Computed values

InAsS4 (I-4) was studied in r2SCAN+rVV10, without spin-orbit coupling, over all directions, where its average electron effective mass equals 0.87 m_e. Within r2SCAN, without spin-orbit coupling, over all directions, Al2GeO5 (Pnnm) is found to have an average electron effective mass of 0.43 m_e. Within r2SCAN+rVV10, without spin-orbit coupling, over all directions, PbCN2 (Pnma) is found to have an average electron effective mass of 0.51 m_e. Within r2SCAN+rVV10, without spin-orbit coupling, over all directions, fergusonite SmNbO4 is found to have an average electron effective mass of 1.48 m_e. Within HSE06 with spin-orbit coupling where it matters, over all directions, the lead magnesium oxide Pb3Mg2O8 (P63mc) is found to have an average electron effective mass of 0.27 m_e. Within r2SCAN, the sodium zinc platinum oxide Na2ZnPtO4 (P2/m) is found to have an average electron effective mass of 0.86 m_e. the lithium aluminum selenide LiAlSe2 (Pna21) was studied in r2SCAN+rVV10, where its average electron effective mass equals 0.35 m_e. AgGaOS (P21/c) was studied in r2SCAN, without spin-orbit coupling, over all directions, where its average electron effective mass equals 0.32 m_e. dolomite-type SrSn(BO3)2 was studied in HSE06 with spin-orbit coupling where it matters, over all directions, where its average electron effective mass equals 0.66 m_e. monoclinic La2SiO5 was studied in HSE06 with spin-orbit coupling where it matters, over all directions, where its average electron effective mass equals 0.85 m_e. Within HSE06 with spin-orbit coupling where it matters, over all directions, Ge6SiO8 (F-43m) is found to have an average electron effective mass of 0.60 m_e. Within r2SCAN+rVV10, without spin-orbit coupling, over all directions, half-Heusler NbCoSn is found to have an average electron effective mass of 1.44 m_e. Within r2SCAN+rVV10, without spin-orbit coupling, over all directions, wurtzite MgS is found to have an average electron effective mass of 0.28 m_e. Within HSE06 with spin-orbit coupling where it matters, over all directions, InOF (Fddd) is found to have an average electron effective mass of 0.28 m_e. Within r2SCAN, without spin-orbit coupling, over all directions, B4C (Cm) is found to have an average electron effective mass of 0.69 m_e. SiO2 (I-42d) was studied in r2SCAN+rVV10, where its average electron effective mass equals 0.54 m_e. In the lab, SiO2 (amorphous) shows an electron mass of 0.5 m_e (film, tunnelling effective mass, thermally grown thin oxide, Fowler-Nordheim tunnelling). pyrite-type MgSe2 was studied in r2SCAN+rVV10, without spin-orbit coupling, over all directions, where its average electron effective mass equals 0.77 m_e. Within r2SCAN, Cd3TeS2 (Fdd2) is found to have an average electron effective mass of 0.14 m_e. Mg2InTaO6 (R3) was studied in HSE06 with spin-orbit coupling where it matters, over all directions, where its average electron effective mass equals 1.19 m_e. the strontium bismuth oxide SrBi2O6 (P-31m) was studied in HSE06 with spin-orbit coupling where it matters, over all directions, where its average electron effective mass equals 0.43 m_e. Within r2SCAN, without spin-orbit coupling, over all directions, Cu2Ga2SeS3 (C2) is found to have an average electron effective mass of 0.17 m_e. stannite-type CuZn2GaS4 was studied in r2SCAN, without spin-orbit coupling, over all directions, where its average electron effective mass equals 0.20 m_e. Be2GeSiN4 (I-4) was studied in r2SCAN+rVV10, where its average electron effective mass equals 0.39 m_e. Within HSE06 with spin-orbit coupling where it matters, over all directions, wurtsalt ZnZrN2 (P3m1) (carriers: electrons) is found to have an average electron effective mass of 1.13 m_e.